Calculated properties

## NpBr3Cl [Pmma]
r2SCAN+rVV10 results
occupied Cl 3p band center relative to the valence band maximum: -2.08 eV

## ZnGa2Te3Se [P1]
r2SCAN+rVV10 results
occupied Te 5s band center relative to the valence band maximum: -10.92 eV
Te 5p orbital occupancy per atom: 4.4
occupied Te 5p band center relative to the valence band maximum: -2.38 eV
Se 4p orbital occupancy per atom: 4.6
occupied Se 4p band center relative to the valence band maximum: -2.93 eV

## Cs2CdZrS4 [Fddd]
r2SCAN+rVV10 results
occupied S 3p band center relative to the valence band maximum: -1.11 eV

## LaI2Cl [Cmcm]
r2SCAN+rVV10 results
occupied Cl 3p band center relative to the valence band maximum: -2.67 eV

## KTl2OsBr8 [P2/m]
r2SCAN+rVV10 results
occupied Os 5d band center relative to the valence band maximum: -3.73 eV
Br 4p orbital occupancy per atom: 5.3
occupied Br 4p band center relative to the valence band maximum: -2.62 eV

## BaPb2MnBr8 [P2/m]
r2SCAN+U+rVV10 results
occupied Mn 3d band center relative to the valence band maximum: -3.34 eV
Br 4p orbital occupancy per atom: 5.6
occupied Br 4p band center relative to the valence band maximum: -1.75 eV

## CsLi2UBr6 [C2/c]
r2SCAN+U results
occupied Br 4p band center relative to the valence band maximum: -3.25 eV

## KCeCdCl6 [P-31c]
r2SCAN+U results
occupied Cd 4d band center relative to the valence band maximum: -8.13 eV
Cl 3p orbital occupancy per atom: 5.6
occupied Cl 3p band center relative to the valence band maximum: -2.90 eV

## LaAsP [P2_1/c]
r2SCAN results
occupied As 4p band center relative to the valence band maximum: -3.08 eV
P 3p orbital occupancy per atom: 3.7
occupied P 3p band center relative to the valence band maximum: -2.42 eV

## FrCuPuTe3 [Cmcm]
r2SCAN+rVV10 results
occupied Te 5s band center relative to the valence band maximum: -10.53 eV
Te 5p orbital occupancy per atom: 4.5
occupied Te 5p band center relative to the valence band maximum: -2.01 eV

## GaSiSe [R-3m]
r2SCAN+rVV10 results
occupied Se 4p band center relative to the valence band maximum: -3.46 eV

## Na2CdThS4 [P2/m]
r2SCAN results
occupied S 3p band center relative to the valence band maximum: -1.66 eV

## NaTlRuCl6 [C2]
r2SCAN+rVV10 results
occupied Cl 3p band center relative to the valence band maximum: -2.75 eV

## CaGa6Te10 [C2]
r2SCAN+rVV10 results
occupied Te 5p band center relative to the valence band maximum: -2.36 eV

## Sr2ZnUS5 [Cmc2_1]
r2SCAN results
occupied S 3p band center relative to the valence band maximum: -3.11 eV

## CsTmZnS3 [Cmcm]
r2SCAN+rVV10 results
occupied S 3p band center relative to the valence band maximum: -1.77 eV

## NaTlIBr [R3m]
r2SCAN+rVV10 results
occupied Br 4p band center relative to the valence band maximum: -1.83 eV

## CdIn6Cl8 [R-3]
r2SCAN+rVV10 results
occupied Cl 3p band center relative to the valence band maximum: -2.82 eV

## GaNb4Te6Se2 [Imm2]
r2SCAN+rVV10 results
occupied Te 5s band center relative to the valence band maximum: -11.26 eV
Te 5p orbital occupancy per atom: 4.2
occupied Te 5p band center relative to the valence band maximum: -2.80 eV
Se 4p orbital occupancy per atom: 4.3
occupied Se 4p band center relative to the valence band maximum: -3.29 eV

## Tl2NiCl8 [C2/m]
r2SCAN+U+rVV10 results
occupied Cl 3p band center relative to the valence band maximum: -1.49 eV

## FrCuSb2S4 [C2/c]
r2SCAN+rVV10 results
occupied S 3p band center relative to the valence band maximum: -3.02 eV

## CuInZrTe3 [P2_1/m]
r2SCAN+rVV10 results
occupied Zr 4d band center relative to the valence band maximum: -3.04 eV
Te 5s orbital occupancy per atom: 1.8
occupied Te 5s band center relative to the valence band maximum: -11.65 eV
Te 5p orbital occupancy per atom: 4.5
occupied Te 5p band center relative to the valence band maximum: -3.21 eV

## CsPrCdTe3 [Cmcm]
r2SCAN+rVV10 results
occupied Te 5s band center relative to the valence band maximum: -10.29 eV
Te 5p orbital occupancy per atom: 4.8
occupied Te 5p band center relative to the valence band maximum: -1.62 eV

## K2MgSnBr6 [P2_1/c]
r2SCAN+rVV10 results
occupied Br 4p band center relative to the valence band maximum: -1.99 eV

## TlH2Cl3 [C2/c]
r2SCAN results
occupied Cl 3p band center relative to the valence band maximum: -1.70 eV

## Mg2Ga2Se4S [P-3m1]
r2SCAN+rVV10 results
occupied S 3p band center relative to the valence band maximum: -2.48 eV

## Rb3Sr2US6 [C2/m]
r2SCAN+rVV10 results
occupied S 3p band center relative to the valence band maximum: -1.61 eV

## Bi2CuInSe5 [Cmc2_1]
r2SCAN+rVV10 results
occupied In 5s band center relative to the valence band maximum: -6.44 eV
In 5p orbital occupancy per atom: 1.6
Se 4p orbital occupancy per atom: 4.6
occupied Se 4p band center relative to the valence band maximum: -3.14 eV

## RbTl2Br4 [P2/m]
r2SCAN+rVV10 results
occupied Br 4p band center relative to the valence band maximum: -2.13 eV

## K3LuCl6 [R-3]
r2SCAN+rVV10 results
occupied Cl 3p band center relative to the valence band maximum: -0.88 eV

## KBiCuCl6 [C2]
r2SCAN+U+rVV10 results
occupied Cu 3d band center relative to the valence band maximum: -3.51 eV
Cl 3p orbital occupancy per atom: 5.5
occupied Cl 3p band center relative to the valence band maximum: -1.77 eV

## Cs2SnS3 [C2/m]
r2SCAN+rVV10 results
occupied S 3p band center relative to the valence band maximum: -1.12 eV